Calculated properties

## Si(111) with adsorbed H covering the rest of the surface, band of the symmetric Ge-H stretch of GeH3 bonded to Si (one mode per cell) at the reacting site after the step GeH4(g) → GeH3* + H* (at two neighbouring top atoms (bare Si and bare Si)), lateral cell size 1.2 nm²
rev-vdW-DF2 results
remark: the product may have lower forms
average length of the stretching bonds: 1.542 Å

## surface-hydroxylated α-Al₂O₃(0001) with bridge-bonded OH at an areal density of 15.3 nm⁻², band of the O-H stretch of OH bonded to two Al (the lower in wavenumber of 2 such; one mode per cell) at the reacting site before the step O-H* + SiMe3(NMe2) → O-SiMe3* + HNMe2, lateral cell size 1.4 nm²
r2SCAN+rVV10 results
average length of the stretching bonds: 0.961 Å
axial component of the bond's Cartesian interatomic force constant: 49.2 eV/Å²

## AlN(10-10), with one F on each top Al and one H on each top N, band of the N-H stretch of weakly hydrogen-bonded NH bonded to three Al (6 modes per cell), lateral cell size 0.9 nm²
rev-vdW-DF2 results
average length of the stretching bonds: 1.037 Å

## bare (0001) facet of β-phase Si₃N₄, band of the antisymmetric Si-N stretch of N bonded to Hf and two Si (mixed with the Hf-N stretch of N bonded to Hf and two Si; one mode per cell) at the reacting site after the step Hf(NEtMe)4 → Hf(NEtMe)3* + NEtMe*, lateral cell size 1.5 nm²
r2SCAN+rVV10 results
remark: the product may have lower forms
average length of the stretching bonds: 1.749 Å
axial component of the bond's Cartesian interatomic force constant: 13.8 eV/Å²
fraction of the band's vibrational character from the assigned motion: 47 %

## amorphous SiO₂ surface model (OH coverage = 4.1 nm⁻²), band of the antisymmetric Si-O stretch of O bonded to two Si (mixed with the Si-O stretch of OH bonded to Si; the lower in wavenumber of 2 such; one mode per cell) at the reacting site after the step O-H* + O-SiMe2(NMe2)* → (O)2SiMe2* + HNMe2 (earlier: SiMe2(NMe2)2 binds at O-H and loses NMe2 as HNMe2), lateral cell size 1.5 nm²
r2SCAN+rVV10 results
remark: one small patch, and a learned potential made the glass; the product may have lower forms
average length of the stretching bonds: 1.648 Å
axial component of the bond's Cartesian interatomic force constant: 21.9 eV/Å²
fraction of the band's vibrational character from the assigned motion: 60 %

## Ge(100)-(2×1), with one H on each dimer atom, band of the antisymmetric C-H stretch of CH3 bonded to N (the lower in wavenumber of 2 such; 9 modes per cell) at the reacting site after the step Ge-H* + Hf(NMe2)4 → Ge-Hf(NMe2)3* + HNMe2, 1.3 nm² cell
rev-vdW-DF2 results
remark: the product may have lower forms
average length of the stretching bonds: 1.109 Å

## hydroxylated monoclinic HfO2(-111), with 2.3 terminal OH and 2.3 bridging OH per nm², band of the O-H stretch of hydrogen-bonded OH bonded to two Hf (the lower in wavenumber of 2 such; one mode per cell) at the reacting site before the step (O)2HfCl2* + H2O → (O)2HfCl(OH)* + HCl (earlier: HfCl4 binds at O-H and loses Cl as HCl, then the grafted group loses Cl as HCl to another O-H), 1.3 nm² cell
PBEsol results
average length of the stretching bonds: 1.028 Å

## pristine Ru(0001), band of the antisymmetric Si-C stretch of CH3 bonded to Ru and Si (one mode per cell) at the reacting site before the step Cl* + SiMe3* → SiMe3Cl (earlier: SiMe3Cl dissociates at its bond to Cl), lateral cell size 1.0 nm²
rev-vdW-DF2 results
average length of the stretching bonds: 1.931 Å

## clean Si0.5Ge0.5(001)-2×1, band of the antisymmetric Ge-H stretch of GeH3 bonded to Si (one mode per cell) at the reacting site after the step GeH4(g) → GeH3* + H* (at the two atoms of one dimer (bare Si and bare Si)), lateral cell size 2.5 nm²
r2SCAN+rVV10 results
remark: the product may have lower forms
average length of the stretching bonds: 1.529 Å
axial component of the bond's Cartesian interatomic force constant: 15.7 eV/Å²